Relaxed structures from a DFT study of SiH3(NMe2) adsorbed on hydroxylated monoclinic ZrO2(-111), with 2.3 terminal OH, 2.3 bridging OH and 2.3 H2O per nm²

They can include metastable forms and reference structures, such as a clean host or a free molecule. Learned potentials proposed many of the starting structures, and made any amorphous part.

A slab (C2H33NO84SiZr36), relaxed in r2SCAN+rVV10 with the first 54 atoms held:
157
Lattice="11.9703 0 0 -4.9808 11.1149 0 0 0 32" pbc="T T F"
H 5.86 0.413 5.001
H 0.212 4.119 5
H 6.529 7.819 5
H 2.756 1.686 5.136
H 9.077 5.382 5.142
H 3.428 9.094 5.138
O 3.111 2.58 5.241
H 2.304 3.185 5.204
O -2.541 6.278 5.242
H 8.622 6.88 5.203
O 3.781 9.988 5.242
H 2.974 10.592 5.203
O 6.649 0.411 5.551
O 0.999 4.117 5.552
O 7.317 7.815 5.551
H 7.423 2.475 5.791
H 1.771 6.178 5.792
H -3.879 9.885 5.791
O 7.936 3.178 6.227
O 2.284 6.881 6.227
O -3.366 10.587 6.227
O 10.723 0.509 6.805
O 5.073 4.215 6.805
O -0.578 7.92 6.805
O 4.259 0.51 6.94
O -1.391 4.214 6.941
O 4.928 7.92 6.941
Zr 9.599 2.321 7.351
Zr 3.822 2.596 7.441
Zr 3.949 6.026 7.35
Zr -1.828 6.301 7.441
Zr -1.702 9.731 7.35
Zr 4.492 10.006 7.441
O 8.315 0.715 7.514
O 2.665 4.42 7.515
O -2.986 8.125 7.513
Zr 6.312 0.16 7.612
O 1.773 2 7.566
Zr 0.662 3.865 7.612
O 8.094 5.705 7.568
Zr 6.982 7.569 7.612
O 2.442 9.41 7.565
Zr 0.514 0.441 7.912
Zr 6.833 4.146 7.912
Zr 1.183 7.851 7.912
O 5.869 2.146 8.228
O 0.219 5.851 8.228
O 6.539 9.556 8.228
O -0.573 2.288 8.497
O 5.747 5.994 8.497
O 0.096 9.698 8.497
O 8.567 3.174 8.825
O 2.917 6.88 8.825
O -2.733 10.584 8.825
O 3.778 2.897 9.486
O -1.883 6.593 9.486
O 4.44 10.302 9.501
O 6.683 0.21 9.882
O 1.012 3.898 9.883
O 7.344 7.605 9.878
O 0.891 7.751 10.044
O 0.219 0.34 10.052
O 6.54 4.03 10.053
Zr 5.527 2.037 10.39
Zr -0.137 5.746 10.391
Zr 6.184 9.456 10.402
O 4.242 0.461 10.617
Zr 0.411 9.763 10.646
Zr -0.275 2.349 10.718
O -1.399 4.158 10.684
Zr 6.066 6.043 10.656
O 4.92 7.862 10.652
O 9.722 1.728 10.823
O 4.09 5.43 10.843
Zr 2.941 7.262 10.838
O -1.56 9.154 10.85
Zr -2.718 10.979 10.838
Zr 8.595 3.544 10.862
Zr 8.479 0.148 11.099
Zr 2.809 3.852 11.051
Zr -2.833 7.568 11.061
O 1.771 1.873 11.444
O 8.118 5.548 11.447
O 2.461 9.274 11.441
O 1.654 5.704 11.591
O -3.99 9.42 11.603
O 7.304 2 11.653
O 4.547 2.95 11.979
O -1.082 6.714 11.958
O 5.256 10.407 12.002
O 6.081 6.403 12.679
O 0.454 10.207 12.663
O -0.334 2.596 12.776
O 8.957 3.577 13.045
O 3.272 7.293 12.975
O -2.393 11.034 12.99
O 2.465 3.764 13.197
O -3.19 7.468 13.195
O 8.178 0.076 13.258
Zr 1.469 1.754 13.576
Zr 7.833 5.446 13.575
Zr 2.173 9.165 13.559
O 6.507 3.912 13.846
Zr 2.015 5.732 13.829
O 0.916 7.608 13.813
Zr 7.65 2.058 13.891
O 6.337 8.843 13.937
Zr -3.628 9.431 13.854
O 0.258 0.148 14.031
Zr 4.497 3.309 13.981
O 0.007 5.197 13.984
Zr -1.134 7.051 13.983
O 5.691 1.5 14.082
Zr 5.044 7.256 14.148
Zr 5.213 10.646 14.073
Zr -0.608 11 14.145
Zr -1.275 3.663 14.37
O 4.05 5.375 14.539
O -1.572 9.119 14.507
O -2.378 5.502 14.641
O 3.275 1.709 14.686
O 3.912 9.053 14.655
O 9.71 1.587 14.865
O 0.591 2.816 15.174
O 1.028 10.036 15.249
O 6.721 6.386 15.269
H 8.255 3.255 15.468
H 1.077 3.475 15.689
H 7.242 7.108 15.677
H 1.644 10.663 15.677
O 7.555 1.094 15.947
O 1.703 5.602 15.922
O -3.917 8.97 15.896
H 5.909 4.225 16.187
H 0.44 6.593 16.228
O -0.356 7.209 16.175
H 0.02 8.104 16.165
O 5.802 10.254 16.245
O 5.317 3.456 16.261
H 6.716 9.86 16.323
H 6.792 1.471 16.407
H 2.51 5.705 16.433
H -3.104 8.939 16.409
Si 8.979 2.117 16.487
N 10.272 3.48 16.701
H 8.749 4.954 16.82
H 5.663 11.009 16.845
H 4.684 3.675 16.953
H -0.148 2.135 17.238
H 9.691 1.055 17.298
C 9.663 4.669 17.335
H -1.619 5.515 17.302
H 8.11 2.664 17.612
C -0.628 3.035 17.61
H 0.128 3.822 17.716
H 9.417 4.448 18.379
H -1.047 2.829 18.603

A slab (C2H33NO84SiZr36), relaxed in r2SCAN+rVV10 with the first 54 atoms held:
157
Lattice="11.9703 0 0 -4.9808 11.1149 0 0 0 32" pbc="T T F"
H 5.86 0.413 5.001
H 0.212 4.119 5
H 6.529 7.819 5
H 2.756 1.686 5.136
H 9.077 5.382 5.142
H 3.428 9.094 5.138
O 3.111 2.58 5.241
H 2.304 3.185 5.204
O -2.541 6.278 5.242
H 8.622 6.88 5.203
O 3.781 9.988 5.242
H 2.974 10.592 5.203
O 6.649 0.411 5.551
O 0.999 4.117 5.552
O 7.317 7.815 5.551
H 7.423 2.475 5.791
H 1.771 6.178 5.792
H -3.879 9.885 5.791
O 7.936 3.178 6.227
O 2.284 6.881 6.227
O -3.366 10.587 6.227
O 10.723 0.509 6.805
O 5.073 4.215 6.805
O -0.578 7.92 6.805
O 4.259 0.51 6.94
O -1.391 4.214 6.941
O 4.928 7.92 6.941
Zr 9.599 2.321 7.351
Zr 3.822 2.596 7.441
Zr 3.949 6.026 7.35
Zr -1.828 6.301 7.441
Zr -1.702 9.731 7.35
Zr 4.492 10.006 7.441
O 8.315 0.715 7.514
O 2.665 4.42 7.515
O -2.986 8.125 7.513
Zr 6.312 0.16 7.612
O 1.773 2 7.566
Zr 0.662 3.865 7.612
O 8.094 5.705 7.568
Zr 6.982 7.569 7.612
O 2.442 9.41 7.565
Zr 0.514 0.441 7.912
Zr 6.833 4.146 7.912
Zr 1.183 7.851 7.912
O 5.869 2.146 8.228
O 0.219 5.851 8.228
O 6.539 9.556 8.228
O -0.573 2.288 8.497
O 5.747 5.994 8.497
O 0.096 9.698 8.497
O 8.567 3.174 8.825
O 2.917 6.88 8.825
O -2.733 10.584 8.825
O 3.774 2.901 9.486
O -1.876 6.6 9.495
O 4.449 10.32 9.496
O 6.673 0.193 9.886
O 1.025 3.907 9.874
O 7.349 7.62 9.88
O 6.54 4.045 10.045
O 0.219 0.328 10.055
O 0.891 7.752 10.052
Zr 5.519 2.043 10.394
Zr -0.13 5.747 10.398
Zr 6.182 9.453 10.399
O -1.406 4.159 10.636
Zr 6.061 6.061 10.648
O 4.907 7.87 10.603
O 4.252 0.457 10.653
Zr -0.255 2.343 10.655
Zr 0.403 9.761 10.703
Zr 8.59 3.553 10.839
Zr 2.933 7.28 10.845
O -1.573 9.142 10.832
Zr -2.704 10.969 10.848
O 9.746 1.723 10.866
O 4.095 5.454 10.867
Zr 8.464 0.141 11.081
Zr 2.82 3.866 11.063
Zr -2.82 7.555 11.079
O 1.801 1.863 11.432
O 8.104 5.567 11.436
O 2.441 9.284 11.461
O 7.307 1.995 11.6
O 1.661 5.717 11.605
O -3.996 9.404 11.635
O 4.562 2.999 11.966
O -1.069 6.693 11.992
O 5.199 10.326 12.014
O -0.218 2.755 12.666
O 6.113 6.542 12.669
O 0.362 10.054 12.756
O 8.918 3.602 12.98
O 3.266 7.338 13
O -2.328 11.009 12.984
O 8.12 0.065 13.243
O 2.47 3.776 13.208
O -3.132 7.483 13.235
Zr 1.512 1.751 13.56
Zr 7.823 5.467 13.558
Zr 2.15 9.18 13.608
O 0.191 0.214 13.687
O 6.558 3.917 13.82
Zr -3.655 9.468 13.818
Zr 7.672 2.038 13.852
Zr 2.029 5.741 13.861
O 5.663 1.499 13.981
Zr 4.515 3.348 13.998
O 0.024 5.164 13.961
O 0.924 7.579 13.992
Zr 5.195 10.74 14.044
Zr -1.274 3.577 14.137
Zr -1.109 6.956 14.053
Zr 5.047 7.303 14.164
O 6.384 8.936 14.185
Zr -0.61 11.077 14.285
O 9.73 1.691 14.536
O 4.089 5.428 14.524
O 3.265 1.786 14.653
O -2.402 5.369 14.654
O 3.948 9.114 14.698
O -1.583 9.03 14.761
O 1.161 10.181 15.24
O 0.384 2.682 15.256
O 6.699 6.342 15.255
H -3.05 10.708 15.289
H 0.907 3.38 15.695
H 7.331 6.949 15.679
H 1.649 10.824 15.775
O 7.367 1.916 15.921
O 1.724 5.339 15.906
O -3.62 8.52 15.954
H 11.228 0.97 16.143
O 5.251 3.44 16.192
H 5.614 4.337 16.239
O 11.071 0.018 16.257
H 6.054 2.835 16.255
H 0.387 6.239 16.302
O -0.509 6.683 16.251
Si -2.289 9.675 16.328
H -1.169 10.826 16.279
H 2.523 5.323 16.44
H 7.566 8.826 16.426
H 8.157 1.92 16.468
H 6.947 10.814 16.68
H -0.507 7.506 16.764
H 2.083 1.339 16.882
H -1.475 8.822 17.271
N -3.373 10.518 17.553
C 1.932 0.802 17.819
H 2.846 0.911 18.422
H 1.113 1.284 18.367
H -3.737 8.741 18.635
C -3.536 9.799 18.816
H -2.64 9.861 19.45
H -4.376 10.214 19.383

A slab (C2H33NO84SiZr36), relaxed in r2SCAN+rVV10 with the first 54 atoms held:
157
Lattice="11.9703 0 0 -4.9808 11.1149 0 0 0 32" pbc="T T F"
H 5.86 0.413 5.001
H 0.212 4.119 5
H 6.529 7.819 5
H 2.756 1.686 5.136
H 9.077 5.382 5.142
H 3.428 9.094 5.138
O 3.111 2.58 5.241
H 2.304 3.185 5.204
O -2.541 6.278 5.242
H 8.622 6.88 5.203
O 3.781 9.988 5.242
H 2.974 10.592 5.203
O 6.649 0.411 5.551
O 0.999 4.117 5.552
O 7.317 7.815 5.551
H 7.423 2.475 5.791
H 1.771 6.178 5.792
H -3.879 9.885 5.791
O 7.936 3.178 6.227
O 2.284 6.881 6.227
O -3.366 10.587 6.227
O 10.723 0.509 6.805
O 5.073 4.215 6.805
O -0.578 7.92 6.805
O 4.259 0.51 6.94
O -1.391 4.214 6.941
O 4.928 7.92 6.941
Zr 9.599 2.321 7.351
Zr 3.822 2.596 7.441
Zr 3.949 6.026 7.35
Zr -1.828 6.301 7.441
Zr -1.702 9.731 7.35
Zr 4.492 10.006 7.441
O 8.315 0.715 7.514
O 2.665 4.42 7.515
O -2.986 8.125 7.513
Zr 6.312 0.16 7.612
O 1.773 2 7.566
Zr 0.662 3.865 7.612
O 8.094 5.705 7.568
Zr 6.982 7.569 7.612
O 2.442 9.41 7.565
Zr 0.514 0.441 7.912
Zr 6.833 4.146 7.912
Zr 1.183 7.851 7.912
O 5.869 2.146 8.228
O 0.219 5.851 8.228
O 6.539 9.556 8.228
O -0.573 2.288 8.497
O 5.747 5.994 8.497
O 0.096 9.698 8.497
O 8.567 3.174 8.825
O 2.917 6.88 8.825
O -2.733 10.584 8.825
O 3.771 2.889 9.494
O -1.868 6.616 9.491
O 4.441 10.301 9.484
O 6.676 0.194 9.873
O 1.032 3.915 9.877
O 7.336 7.607 9.888
O 0.222 0.343 10.043
O 6.54 4.048 10.051
O 0.889 7.733 10.057
Zr 5.522 2.042 10.392
Zr -0.13 5.746 10.396
Zr 6.187 9.451 10.391
O 4.248 0.455 10.642
Zr -0.26 2.357 10.647
O -1.412 4.165 10.596
Zr 6.049 6.059 10.716
O 4.916 7.865 10.681
Zr 0.414 9.749 10.655
Zr 8.583 3.575 10.836
O 4.072 5.435 10.826
Zr -2.71 10.97 10.839
O 9.745 1.747 10.862
Zr 2.943 7.247 10.866
O -1.556 9.137 10.861
Zr 8.47 0.158 11.057
Zr 2.827 3.851 11.078
Zr -2.837 7.556 11.066
O 1.784 1.866 11.442
O 8.097 5.583 11.442
O 2.468 9.254 11.441
O 7.311 2.01 11.595
O -3.992 9.415 11.594
O 1.65 5.695 11.654
O 4.594 3.001 11.982
O -1.11 6.623 12.004
O 5.237 10.416 11.956
O -0.198 2.855 12.663
O 0.433 10.139 12.672
O 6.003 6.323 12.765
O 8.908 3.629 12.98
O -2.381 11.027 12.985
O 3.299 7.275 13.059
O 8.111 0.063 13.187
O 2.54 3.777 13.23
O -3.182 7.48 13.214
Zr 1.493 1.77 13.565
Zr 7.799 5.475 13.577
Zr 2.167 9.151 13.56
O 0.236 0.218 13.803
Zr 7.681 2.023 13.841
O 0.865 7.61 13.77
Zr -3.633 9.45 13.839
O 5.664 1.449 13.928
Zr 2.005 5.715 13.878
Zr 4.574 3.26 14.033
O 6.589 3.862 14.01
Zr -1.137 7.035 14.018
O 6.333 8.917 13.989
Zr 5.181 10.755 13.98
Zr -0.611 10.985 14.142
Zr -1.289 3.602 14.151
O 0.072 5.22 14.217
Zr 5.042 7.374 14.357
O 9.72 1.717 14.494
O -1.58 9.097 14.52
O 3.93 9.202 14.62
O 3.234 1.691 14.671
O -2.372 5.412 14.669
O 4.106 5.341 14.817
O 6.891 6.513 15.191
O 0.295 2.615 15.265
O 1.05 10.089 15.264
H 2.388 6.759 15.555
H 0.78 3.319 15.739
H 7.391 7.157 15.712
H 1.577 10.8 15.682
O 7.369 1.559 15.881
O -3.926 9.345 15.917
H 2.57 3.64 15.986
O 2.107 4.491 15.977
H 11.281 0.689 16.187
O 5.145 2.878 16.223
H 0.009 8.231 16.201
H 6.752 10.302 16.235
O 5.944 10.9 16.173
H 6.043 2.437 16.282
O -0.41 7.355 16.265
H 8.166 1.542 16.419
Si 3.308 5.753 16.501
H -3.128 9.355 16.453
H 0.284 6.764 16.593
N 4.473 7.238 16.67
H 2.823 8.579 16.713
H 5.089 3.662 16.802
H 4.361 9.29 17.207
H 4.183 4.801 17.291
H 6.123 6.057 17.298
C 3.748 8.389 17.253
H 2.408 6.194 17.647
C 5.563 6.93 17.618
H 6.246 7.783 17.691
H 3.499 8.177 18.298
H 5.149 6.737 18.614

A slab (C2H33NO84SiZr36), relaxed in r2SCAN+rVV10 with the first 54 atoms held:
157
Lattice="11.9703 0 0 -4.9808 11.1149 0 0 0 32" pbc="T T F"
H 5.86 0.413 5.001
H 0.212 4.119 5
H 6.529 7.819 5
H 2.756 1.686 5.136
H 9.077 5.382 5.142
H 3.428 9.094 5.138
O 3.111 2.58 5.241
H 2.304 3.185 5.204
O -2.541 6.278 5.242
H 8.622 6.88 5.203
O 3.781 9.988 5.242
H 2.974 10.592 5.203
O 6.649 0.411 5.551
O 0.999 4.117 5.552
O 7.317 7.815 5.551
H 7.423 2.475 5.791
H 1.771 6.178 5.792
H -3.879 9.885 5.791
O 7.936 3.178 6.227
O 2.284 6.881 6.227
O -3.366 10.587 6.227
O 10.723 0.509 6.805
O 5.073 4.215 6.805
O -0.578 7.92 6.805
O 4.259 0.51 6.94
O -1.391 4.214 6.941
O 4.928 7.92 6.941
Zr 9.599 2.321 7.351
Zr 3.822 2.596 7.441
Zr 3.949 6.026 7.35
Zr -1.828 6.301 7.441
Zr -1.702 9.731 7.35
Zr 4.492 10.006 7.441
O 8.315 0.715 7.514
O 2.665 4.42 7.515
O -2.986 8.125 7.513
Zr 6.312 0.16 7.612
O 1.773 2 7.566
Zr 0.662 3.865 7.612
O 8.094 5.705 7.568
Zr 6.982 7.569 7.612
O 2.442 9.41 7.565
Zr 0.514 0.441 7.912
Zr 6.833 4.146 7.912
Zr 1.183 7.851 7.912
O 5.869 2.146 8.228
O 0.219 5.851 8.228
O 6.539 9.556 8.228
O -0.573 2.288 8.497
O 5.747 5.994 8.497
O 0.096 9.698 8.497
O 8.567 3.174 8.825
O 2.917 6.88 8.825
O -2.733 10.584 8.825
O 3.772 2.896 9.491
O -1.876 6.606 9.491
O 4.444 10.301 9.491
O 6.677 0.193 9.878
O 1.026 3.913 9.879
O 7.34 7.612 9.882
O 0.219 0.332 10.047
O 0.892 7.742 10.048
O 6.54 4.045 10.052
Zr 5.517 2.043 10.397
Zr -0.133 5.752 10.398
Zr 6.192 9.449 10.396
O -1.406 4.167 10.638
O 4.252 0.457 10.658
Zr -0.256 2.345 10.652
Zr 6.056 6.062 10.7
O 4.918 7.863 10.652
Zr 0.414 9.751 10.657
O 9.74 1.73 10.848
Zr 8.587 3.562 10.833
O -1.565 9.148 10.834
Zr -2.712 10.966 10.843
O 4.087 5.441 10.853
Zr 2.948 7.26 10.856
Zr 8.473 0.141 11.068
Zr 2.819 3.855 11.072
Zr -2.834 7.567 11.074
O 1.797 1.86 11.432
O 8.102 5.576 11.435
O 2.46 9.258 11.449
O 7.311 1.997 11.6
O 1.667 5.714 11.626
O -3.992 9.406 11.611
O 4.568 3.004 11.978
O -1.086 6.716 11.976
O 5.227 10.364 11.991
O -0.234 2.733 12.662
O 6.06 6.429 12.75
O 0.423 10.087 12.688
O 8.906 3.618 12.974
O -2.373 11.019 12.997
O 3.292 7.329 13.056
O 8.116 0.043 13.214
O 2.466 3.743 13.223
O -3.188 7.465 13.243
Zr 1.501 1.757 13.567
Zr 7.817 5.452 13.562
Zr 2.176 9.162 13.585
O 0.221 0.204 13.76
Zr 7.665 2.021 13.828
O 5.658 1.457 13.919
O 6.567 3.874 13.934
O 0.012 5.175 13.908
Zr 2.026 5.721 13.862
Zr -3.612 9.454 13.866
Zr 4.51 3.292 14.021
Zr -1.133 7.004 14.016
O 0.929 7.588 13.969
Zr 5.198 10.742 14.018
Zr -1.278 3.598 14.125
O 6.37 8.89 14.145
Zr -0.597 10.986 14.156
Zr 5.049 7.301 14.332
O 9.705 1.7 14.505
O -1.555 9.063 14.531
O 4.055 5.356 14.575
O 3.26 1.689 14.685
O -2.385 5.391 14.674
O 3.933 9.16 14.711
O 0.363 2.698 15.253
O 6.811 6.33 15.271
O 1.085 10.169 15.268
H 1.597 10.915 15.644
H 0.872 3.425 15.671
H 7.362 6.941 15.771
O 7.32 1.625 15.888
O 1.572 5.243 15.896
O -3.77 9.742 15.93
H 11.232 0.921 16.116
H 6.025 2.552 16.238
O 5.253 3.203 16.229
O -0.473 6.904 16.247
H 6.915 10.613 16.212
O 6.022 11.093 16.173
H 5.683 4.066 16.305
H 0.295 6.253 16.261
H 2.154 7.795 16.31
H 8.113 1.615 16.433
H -0.066 7.769 16.39
H -2.96 9.711 16.443
H 2.31 5.212 16.509
N 4.721 7.465 16.927
H 4.083 5.444 16.976
Si 3.176 8.306 17.239
H 3.343 9.768 17.227
H 5.769 9.277 17.257
H 6.758 7.819 17.424
H 5.753 5.724 17.457
C 4.736 6.116 17.527
C 5.775 8.253 17.611
H 4.449 6.138 18.584
H 2.773 7.895 18.618
H 5.615 8.249 18.698

A slab (C2H33NO84SiZr36), relaxed in r2SCAN+rVV10 with the first 54 atoms held:
157
Lattice="11.9703 0 0 -4.9808 11.1149 0 0 0 32" pbc="T T F"
H 5.86 0.413 5.001
H 0.212 4.119 5
H 6.529 7.819 5
H 2.756 1.686 5.136
H 9.077 5.382 5.142
H 3.428 9.094 5.138
O 3.111 2.58 5.241
H 2.304 3.185 5.204
O -2.541 6.278 5.242
H 8.622 6.88 5.203
O 3.781 9.988 5.242
H 2.974 10.592 5.203
O 6.649 0.411 5.551
O 0.999 4.117 5.552
O 7.317 7.815 5.551
H 7.423 2.475 5.791
H 1.771 6.178 5.792
H -3.879 9.885 5.791
O 7.936 3.178 6.227
O 2.284 6.881 6.227
O -3.366 10.587 6.227
O 10.723 0.509 6.805
O 5.073 4.215 6.805
O -0.578 7.92 6.805
O 4.259 0.51 6.94
O -1.391 4.214 6.941
O 4.928 7.92 6.941
Zr 9.599 2.321 7.351
Zr 3.822 2.596 7.441
Zr 3.949 6.026 7.35
Zr -1.828 6.301 7.441
Zr -1.702 9.731 7.35
Zr 4.492 10.006 7.441
O 8.315 0.715 7.514
O 2.665 4.42 7.515
O -2.986 8.125 7.513
Zr 6.312 0.16 7.612
O 1.773 2 7.566
Zr 0.662 3.865 7.612
O 8.094 5.705 7.568
Zr 6.982 7.569 7.612
O 2.442 9.41 7.565
Zr 0.514 0.441 7.912
Zr 6.833 4.146 7.912
Zr 1.183 7.851 7.912
O 5.869 2.146 8.228
O 0.219 5.851 8.228
O 6.539 9.556 8.228
O -0.573 2.288 8.497
O 5.747 5.994 8.497
O 0.096 9.698 8.497
O 8.567 3.174 8.825
O 2.917 6.88 8.825
O -2.733 10.584 8.825
O 3.771 2.893 9.495
O -1.878 6.597 9.493
O 4.44 10.301 9.494
O 6.674 0.198 9.879
O 1.025 3.903 9.88
O 7.343 7.607 9.88
O 0.221 0.334 10.047
O 6.541 4.04 10.049
O 0.891 7.743 10.049
Zr 5.516 2.044 10.404
Zr -0.131 5.746 10.4
Zr 6.185 9.452 10.399
O 4.249 0.457 10.657
Zr -0.257 2.345 10.659
O -1.401 4.162 10.659
Zr 6.062 6.05 10.671
O 4.919 7.867 10.664
Zr 0.414 9.754 10.659
O 9.735 1.736 10.835
Zr 8.588 3.556 10.845
O 4.085 5.44 10.838
Zr 2.94 7.26 10.847
O -1.564 9.143 10.838
Zr -2.711 10.966 10.842
Zr 8.47 0.152 11.077
Zr 2.823 3.852 11.081
Zr -2.829 7.556 11.074
O 1.787 1.857 11.446
O 8.107 5.563 11.449
O 2.459 9.267 11.449
O 7.309 2 11.613
O 1.661 5.702 11.614
O -3.992 9.406 11.61
O 4.571 3.004 11.989
O -1.079 6.703 11.985
O 5.242 10.419 11.984
O -0.254 2.693 12.69
O 6.061 6.389 12.705
O 0.42 10.107 12.687
O 8.911 3.605 13.003
O 3.266 7.314 13.012
O -2.392 11.012 12.993
O 8.117 0.047 13.232
O 2.459 3.742 13.239
O -3.18 7.451 13.231
Zr 1.501 1.747 13.586
Zr 7.819 5.454 13.589
Zr 2.169 9.162 13.588
Zr -3.629 9.432 13.848
O 0.249 0.183 13.95
Zr 7.668 2.022 13.873
Zr 2.023 5.725 13.861
O 0.916 7.597 13.934
O 5.665 1.465 13.955
Zr 4.516 3.304 14.046
O 6.574 3.89 13.974
O 0.016 5.172 13.965
Zr -1.134 7.003 14.028
O 6.327 8.877 13.952
Zr 5.183 10.711 14.026
Zr -1.273 3.577 14.162
Zr 5.043 7.286 14.195
Zr -0.604 10.989 14.158
O 4.071 5.361 14.535
O -1.583 9.087 14.549
O 9.721 1.677 14.562
O 3.254 1.674 14.68
O -2.385 5.391 14.697
O 3.929 9.114 14.687
O 0.403 2.727 15.275
O 6.796 6.486 15.257
O 1.069 10.139 15.272
H 7.303 7.253 15.594
H 0.92 3.437 15.695
H 1.583 10.858 15.687
O 7.331 1.685 15.929
O 1.69 5.465 15.93
O -3.971 9.107 15.91
O 5.126 3.167 16.244
O -0.421 7.027 16.247
H 11.248 0.467 16.345
H 5.962 2.622 16.28
H 0.382 6.422 16.279
H -0.058 7.921 16.323
H 6.694 10.081 16.273
O 5.896 10.692 16.252
H 8.141 1.659 16.447
H 2.5 5.479 16.448
H -3.168 9.093 16.439
H 4.452 7.097 16.531
H 5.328 4.034 16.672
H 7.675 5.449 17.279
H 6.42 7.81 17.746
Si 5.255 6.904 17.782
H 7.289 3.851 17.927
N 5.723 5.251 18.049
C 7.153 4.928 18.08
H 5.111 3.443 18.929
H 4.313 7.291 18.865
H 3.917 4.737 19.017
H 7.61 5.19 19.043
C 4.984 4.518 19.081
H 5.329 4.769 20.093

A slab (H24O84Zr36), relaxed in r2SCAN+rVV10 with the first 54 atoms held:
144
Lattice="11.9703 0 0 -4.9808 11.1149 0 0 0 28" pbc="T T F"
H 5.86 0.413 5.001
H 0.212 4.119 5
H 6.529 7.819 5
H 2.756 1.686 5.136
H 9.077 5.382 5.142
H 3.428 9.094 5.138
O 3.111 2.58 5.241
H 2.304 3.185 5.204
O -2.541 6.278 5.242
H 8.622 6.88 5.203
O 3.781 9.988 5.242
H 2.974 10.592 5.203
O 6.649 0.411 5.551
O 0.999 4.117 5.552
O 7.317 7.815 5.551
H 7.423 2.475 5.791
H 1.771 6.178 5.792
H -3.879 9.885 5.791
O 7.936 3.178 6.227
O 2.284 6.881 6.227
O -3.366 10.587 6.227
O 10.723 0.509 6.805
O 5.073 4.215 6.805
O -0.578 7.92 6.805
O 4.259 0.51 6.94
O -1.391 4.214 6.941
O 4.928 7.92 6.941
Zr 3.949 6.026 7.35
Zr -1.702 9.731 7.35
Zr 9.599 2.321 7.351
Zr 3.822 2.596 7.441
Zr -1.828 6.301 7.441
Zr 4.492 10.006 7.441
O 8.315 0.715 7.514
O 2.665 4.42 7.515
O -2.986 8.125 7.513
Zr 6.312 0.16 7.612
O 1.773 2 7.566
Zr 0.662 3.865 7.612
O 8.094 5.705 7.568
Zr 6.982 7.569 7.612
O 2.442 9.41 7.565
Zr 0.514 0.441 7.912
Zr 6.833 4.146 7.912
Zr 1.183 7.851 7.912
O 5.869 2.146 8.228
O 0.219 5.851 8.228
O 6.539 9.556 8.228
O -0.573 2.288 8.497
O 5.747 5.994 8.497
O 0.096 9.698 8.497
O 8.567 3.174 8.825
O 2.917 6.88 8.825
O -2.733 10.584 8.825
O 3.773 2.893 9.492
O -1.88 6.602 9.494
O 4.441 10.307 9.496
O 6.676 0.197 9.874
O 1.023 3.903 9.875
O 7.345 7.607 9.883
O 0.222 0.335 10.049
O 6.54 4.04 10.047
O 0.889 7.745 10.047
Zr 5.529 2.036 10.391
Zr -0.139 5.747 10.4
Zr 6.184 9.455 10.402
O 4.252 0.458 10.655
Zr -0.256 2.344 10.662
O -1.404 4.161 10.66
Zr 6.066 6.049 10.661
O 4.92 7.865 10.662
Zr 0.414 9.755 10.659
O 9.739 1.737 10.849
O 4.085 5.438 10.838
Zr 2.938 7.263 10.841
O -1.562 9.145 10.846
Zr -2.71 10.967 10.846
Zr 8.584 3.55 10.852
Zr 8.469 0.154 11.089
Zr 2.814 3.855 11.065
Zr -2.831 7.558 11.082
O 1.793 1.857 11.446
O 2.456 9.271 11.443
O 8.108 5.559 11.455
O 7.305 1.997 11.607
O 1.656 5.703 11.606
O -3.986 9.41 11.614
O 4.577 3.003 11.979
O -1.085 6.703 11.987
O 5.236 10.41 11.985
O -0.226 2.723 12.686
O 6.07 6.382 12.695
O 0.423 10.119 12.691
O 8.894 3.616 13.022
O 3.26 7.315 12.989
O -2.375 11.033 13.009
O 8.11 0.035 13.248
O 2.473 3.752 13.223
O -3.187 7.449 13.243
Zr 1.503 1.757 13.592
Zr 7.824 5.45 13.601
Zr 2.178 9.159 13.583
O 0.261 0.184 13.936
Zr 7.693 2.015 13.932
Zr 2.019 5.733 13.852
O 0.915 7.599 13.921
Zr -3.626 9.435 13.869
O 5.663 1.473 13.988
Zr 4.525 3.296 13.989
O 6.557 3.895 14.021
O 0.019 5.175 13.97
Zr -1.136 7.005 14.033
O 6.343 8.868 13.953
Zr 5.19 10.71 14.035
Zr -1.271 3.574 14.164
Zr 5.045 7.287 14.155
Zr -0.596 10.989 14.163
O 9.794 1.649 14.465
O 4.056 5.393 14.542
O -1.576 9.09 14.551
O 3.267 1.717 14.714
O -2.384 5.398 14.697
O 3.93 9.081 14.689
O 0.415 2.74 15.273
O 6.701 6.422 15.293
O 1.077 10.12 15.279
H 0.921 3.459 15.691
H 7.215 7.133 15.718
H 1.638 10.783 15.716
O 7.561 1.786 15.928
O 1.679 5.489 15.933
O -3.967 9.154 15.928
H 5.688 4.322 16.222
O -0.428 7.038 16.239
O 5.859 10.658 16.242
H 6.731 2.045 16.341
O 5.16 3.509 16.321
H 0.376 6.43 16.269
H -0.065 7.932 16.32
H 6.696 10.101 16.281
H 11.106 0.449 16.445
H 2.47 5.609 16.466
H -3.172 9.139 16.469
H 4.428 3.734 16.904
